First-principles data

r2SCAN run on CuMoC2O4NH5 [P-1] finished: number of electrons in occupied 4d states per Mo atom = 3.4, mean energy of the filled molybdenum 4d states measured from the valence band edge = -4.62 eV, number of electrons in occupied 2p states per C atom = 2.9, mean energy of the filled carbon 2p states measured from the valence band edge = -5.47 eV, number of electrons in occupied 2p states per O atom = 4.8, mean energy of the filled oxygen 2p states measured from the valence band edge = -3.17 eV
r2SCAN run on Ba5Al5Pb [P-6m2] finished: number of electrons in occupied 5p states per Ba atom = 6.0, EF-referenced center of mass of the occupied Ba 5p partial DOS = -14.08 eV, number of electrons in occupied 3p states per Al atom = 2.6, EF-referenced center of mass of the occupied Al 3p partial DOS = -2.14 eV, number of electrons in occupied 6s states per Pb atom = 1.8, EF-referenced center of mass of the occupied Pb 6s partial DOS = -7.68 eV
r2SCAN run on Pd14PtSe [Amm2] finished: number of electrons in occupied 4d states per Pd atom = 9.3, EF-referenced center of mass of the occupied Pd 4d partial DOS = -2.53 eV, number of electrons in occupied 5d states per Pt atom = 9.0, EF-referenced center of mass of the occupied Pt 5d partial DOS = -2.91 eV, number of electrons in occupied 4p states per Se atom = 4.0, EF-referenced center of mass of the occupied Se 4p partial DOS = -5.69 eV
r2SCAN run on Zr2Sn [P4/nmm] finished: number of electrons in occupied 4d states per Zr atom = 3.1, EF-referenced center of mass of the occupied Zr 4d partial DOS = -1.53 eV, number of electrons in occupied 5s states per Sn atom = 1.3, EF-referenced center of mass of the occupied Sn 5s partial DOS = -7.85 eV, number of electrons in occupied 5p states per Sn atom = 3.1, EF-referenced center of mass of the occupied Sn 5p partial DOS = -2.57 eV
r2SCAN run on SrAl2Sn2 [P-3m1] finished: number of electrons in occupied 3p states per Al atom = 1.9, EF-referenced center of mass of the occupied Al 3p partial DOS = -3.96 eV, number of electrons in occupied 5s states per Sn atom = 1.4, EF-referenced center of mass of the occupied Sn 5s partial DOS = -7.67 eV, number of electrons in occupied 5p states per Sn atom = 3.4, EF-referenced center of mass of the occupied Sn 5p partial DOS = -2.59 eV
r2SCAN run on Rb2U3ZrO12 [R-3m] finished: number of electrons in occupied 4d states per Zr atom = 1.7, mean energy of the filled zirconium 4d states measured from the valence band edge = -3.13 eV, number of electrons in occupied 2p states per O atom = 4.6, mean energy of the filled oxygen 2p states measured from the valence band edge = -2.04 eV
r2SCAN run on LaAu2Sn2 [P21/m] finished: number of electrons in occupied 5d states per La atom = 2.1, EF-referenced center of mass of the occupied La 5d partial DOS = -2.42 eV, number of electrons in occupied 4f states per La atom = 0.2, EF-referenced center of mass of the occupied La 4f partial DOS = -1.58 eV, number of electrons in occupied 5d states per Au atom = 9.6, EF-referenced center of mass of the occupied Au 5d partial DOS = -5.17 eV
r²SCAN+rVV10 run on C9H6N2O2S [P-1] finished: number of electrons in occupied 2p states per N atom = 3.6, mean energy of the filled nitrogen 2p states measured from the valence band edge = -4.85 eV, number of electrons in occupied 3p states per S atom = 3.8, mean energy of the filled sulfur 3p states measured from the valence band edge = -3.28 eV
r2SCAN run on Rb3B6O10Cl [R3m] finished: number of electrons in occupied 4p states per Rb atom = 6.0, mean energy of the filled rubidium 4p states measured from the valence band edge = -8.18 eV, number of electrons in occupied 2p states per B atom = 1.1, mean energy of the filled boron 2p states measured from the valence band edge = -5.44 eV, number of electrons in occupied 2p states per O atom = 4.9, mean energy of the filled oxygen 2p states measured from the valence band edge = -3.24 eV
r2SCAN run on Ba2AcSbO6 [R-3] finished: number of electrons in occupied 5p states per Ba atom = 5.9, mean energy of the filled barium 5p states measured from the valence band edge = -10.78 eV, number of electrons in occupied 6d states per Ac atom = 1.3, mean energy of the filled actinium 6d states measured from the valence band edge = -2.19 eV, number of electrons in occupied 5f states per Ac atom = 0.6, mean energy of the filled actinium 5f states measured from the valence band edge = -1.59 eV
r2SCAN run on SrIn2F8 [C2/m] finished: number of electrons in occupied 5s states per In atom = 0.4, mean energy of the filled indium 5s states measured from the valence band edge = -4.42 eV, number of electrons in occupied 5p states per In atom = 0.5, mean energy of the filled indium 5p states measured from the valence band edge = -2.85 eV, number of electrons in occupied 2p states per F atom = 5.7, mean energy of the filled fluorine 2p states measured from the valence band edge = -1.62 eV
r2SCAN run on NbV2Sb [Ama2] finished: number of electrons in occupied 5p states per Sb atom = 3.6, EF-referenced center of mass of the occupied Sb 5p partial DOS = -4.37 eV
r²SCAN+rVV10 run on PtIrS4 [C2/m] finished: number of electrons in occupied 5d states per Pt atom = 8.2, EF-referenced center of mass of the occupied Pt 5d partial DOS = -4.23 eV, number of electrons in occupied 5d states per Ir atom = 7.5, EF-referenced center of mass of the occupied Ir 5d partial DOS = -2.93 eV, number of electrons in occupied 3p states per S atom = 4.3, EF-referenced center of mass of the occupied S 3p partial DOS = -3.87 eV
r2SCAN run on gadolinium nickel borocarbide [I4/mmm] finished: number of electrons in occupied 2p states per B atom = 2.6, EF-referenced center of mass of the occupied B 2p partial DOS = -4.86 eV, number of electrons in occupied 2p states per C atom = 3.3, EF-referenced center of mass of the occupied C 2p partial DOS = -4.96 eV
r²SCAN+rVV10 run on C15H11BrF3NO2S [P21] finished: number of electrons in occupied 2p states per N atom = 3.2, mean energy of the filled nitrogen 2p states measured from the valence band edge = -4.28 eV, number of electrons in occupied 3p states per S atom = 3.7, mean energy of the filled sulfur 3p states measured from the valence band edge = -3.23 eV, number of electrons in occupied 4p states per Br atom = 5.0, mean energy of the filled bromine 4p states measured from the valence band edge = -2.57 eV
r2SCAN run on Ba2Ag5Al5 [Amm2] finished: number of electrons in occupied 5p states per Ba atom = 6.0, EF-referenced center of mass of the occupied Ba 5p partial DOS = -13.96 eV, number of electrons in occupied 4d states per Ag atom = 9.8, EF-referenced center of mass of the occupied Ag 4d partial DOS = -5.41 eV, number of electrons in occupied 3p states per Al atom = 2.7, EF-referenced center of mass of the occupied Al 3p partial DOS = -3.01 eV
r2SCAN run on Zn4In2O7 [P63/mmc] finished: number of electrons in occupied 3d states per Zn atom = 9.9, mean energy of the filled zinc 3d states measured from the valence band edge = -4.36 eV, number of electrons in occupied 5s states per In atom = 0.5, mean energy of the filled indium 5s states measured from the valence band edge = -5.16 eV, number of electrons in occupied 5p states per In atom = 0.7, mean energy of the filled indium 5p states measured from the valence band edge = -3.57 eV
r²SCAN+rVV10 run on C18H10N2O [P-1] finished: number of electrons in occupied 2p states per N atom = 3.5, mean energy of the filled nitrogen 2p states measured from the valence band edge = -3.54 eV
r²SCAN+rVV10 run on K3Pu2ZrS6 [C2/m] finished: number of electrons in occupied 3p states per K atom = 6.0, EF-referenced center of mass of the occupied K 3p partial DOS = -15.14 eV, number of electrons in occupied 6d states per Pu atom = 2.0, number of electrons in occupied 5f states per Pu atom = 5.4, EF-referenced center of mass of the occupied Pu 5f partial DOS = -0.99 eV, number of electrons in occupied 4d states per Zr atom = 2.6
r2SCAN run on CsTl2RhF6 [P21/c] finished: number of electrons in occupied 5p states per Cs atom = 5.9, mean energy of the filled cesium 5p states measured from the valence band edge = -7.45 eV, number of electrons in occupied 6s states per Tl atom = 1.9, mean energy of the filled thallium 6s states measured from the valence band edge = -3.44 eV, number of electrons in occupied 6p states per Tl atom = 0.4, mean energy of the filled thallium 6p states measured from the valence band edge = -4.26 eV
r²SCAN+U run on Cs3Tl2PuO6 [C2/m] finished: number of electrons in occupied 6d states per Pu atom = 1.7, mean energy of the filled plutonium 6d states measured from the valence band edge = -3.08 eV, number of electrons in occupied 5f states per Pu atom = 4.7, mean energy of the filled plutonium 5f states measured from the valence band edge = -1.49 eV, number of electrons in occupied 2p states per O atom = 4.7, mean energy of the filled oxygen 2p states measured from the valence band edge = -1.54 eV
r²SCAN+rVV10 run on K2AsH [Cmcm] finished: number of electrons in occupied 3p states per K atom = 6.0, mean energy of the filled potassium 3p states measured from the valence band edge = -14.18 eV, number of electrons in occupied 4s states per As atom = 1.7, mean energy of the filled arsenic 4s states measured from the valence band edge = -9.20 eV, number of electrons in occupied 4p states per As atom = 4.4, mean energy of the filled arsenic 4p states measured from the valence band edge = -0.89 eV
r²SCAN+U+rVV10 run on CuRh2F11 [Iba2] finished: number of electrons in occupied 3d states per Cu atom = 9.1, mean energy of the filled copper 3d states measured from the valence band edge = -3.74 eV, number of electrons in occupied 4d states per Rh atom = 6.5, mean energy of the filled rhodium 4d states measured from the valence band edge = -3.90 eV, number of electrons in occupied 2p states per F atom = 5.5, mean energy of the filled fluorine 2p states measured from the valence band edge = -3.69 eV
r2SCAN run on YbRh [Pm-3m] finished: number of electrons in occupied 5d states per Yb atom = 1.9, EF-referenced center of mass of the occupied Yb 5d partial DOS = -2.45 eV, number of electrons in occupied 4f states per Yb atom = 13.4, EF-referenced center of mass of the occupied Yb 4f partial DOS = -1.16 eV, number of electrons in occupied 4d states per Rh atom = 8.4, EF-referenced center of mass of the occupied Rh 4d partial DOS = -2.19 eV